DFT results

DFT (r2SCAN) predicts that a (010)-oriented surface of Al2Ge2O7 (P21/c, monoclinic) (4.8 Å film) has an electron affinity of 4.22 eV.
DFT (r2SCAN) gives a (100)-oriented film of Fr4OCl2 (about 14 Å thick (on the ordered crystal's own axes), with Cs for the outermost Fr) an electron affinity of 1.34 eV.
TASK gives a (100)-oriented surface of potassium thallium selenide KTlSe2 (I4/mcm, tetragonal) (12.0 Å film) an electron affinity of 4.02 eV.
DFT (PBEsol) gives a (001)-oriented surface of BiF2Cl (Cmcm, orthorhombic) (14.3 Å film) an electron affinity of 4.63 eV.
vdW-DF-C09 predicts that a (10-10)-oriented surface of lead cadmium selenide Pb2CdSe3 (P-3m1, trigonal) (10.9 Å film) has an electron affinity of 4.07 eV.
rSCAN gives a (010)-oriented surface of magnesium cadmium mercury sulfide Mg2Cd2HgS5 (Cm, monoclinic) (8.2 Å film) an electron affinity of 4.03 eV.
r2SCAN+rVV10+SOC predicts that a (110)-oriented surface of Tl2TiCl2Br4 (C2/m, monoclinic) (11.5 Å film) has an electron affinity of 5.03 eV.
DFT (PBEsol) gives a (010)-oriented surface of indium gallium sulfide InGaS2 (C2/c, monoclinic) (11.9 Å film) an electron affinity of 5.19 eV.
DFT (r2SCAN) predicts that a (100)-oriented surface of MgCu2SiS4 (I-42m, tetragonal) (10.8 Å film) has an electron affinity of 4.37 eV.
hybrid DFT (HSE06) predicts that a (110)-oriented surface of NaBi3O4Br2 (Amm2, orthorhombic) (7.8 Å film) has an electron affinity of 2.69 eV.
WC predicts that a (11-20)-oriented surface of barium bismuth iodide Ba2BiI (R-3m, rhombohedral) (12.6 Å film) has an electron affinity of 2.61 eV.
r2SCAN+D3(BJ)+SOC gives a nanosheet of tin platinum sulfide Sn2PtS6 (C2/m, monoclinic) (1 layer) an electron affinity of 4.85 eV.